Calculated properties

At the PET-OMAD-S (machine-learned potential) level, the (11$\bar{2}$0) surface plane of rhombohedral Pb$_{2}$SSe in No. 166 (4.3 Å thick film) shows a γ$_{surf}$ of 0.26 J/m2.
At the PBEsol level, a neutral Mg vacancy (next to 1 S and 3 Te) in Mg2STe in P3m1 (36-atom cell, from the pure elements) shows a ΔE$_{f}$ of 3.53 eV.
According to PBEsol, neutral As$_\text{Ru}$ in marcasite-type ruthenium diarsenide (24-atom host supercell, Ru-rich regime) (remark: doubtful: it includes the strain energy of another functional's geometry) has a ΔE$_{f}$ of 4.21 eV.
According to r2SCAN+D3(BJ), the (1 0 0) surface plane of tetragonal S$_{4}$TeZn$_{5}$ in No. 119 (5.9 Å thick film) has an ionisation energy of 5.19 eV.
According to LDA, the (11-20) surface of TaNbN2 in P-6m2 (4.4 Å film) has a γ$_{surf}$ of 3.54 J/m2.
According to PBE, the (100) surface of FeB-type TiSi in Pnma (9.8 Å film) has a γ$_{surf}$ of 2.32 J/m2.
At the MS2 level, neutral Li$_\text{Pd}$ in cubic intermetallic Li$_{2}$PdAl in No. 216 (simulation box of 32 atoms) (remark: doubtful) shows a DOS within ~0.4 eV of E$_{F}$ of 0.360 states/eV per atom.
At the PBEsol level, the (0 0 1) surface plane of orthorhombic lanthanum titanium germanide LaTiGe$_{2}$ in No. 63 (10.4 Å thick film) shows a γ$_{surf}$ of 1.45 J/m2.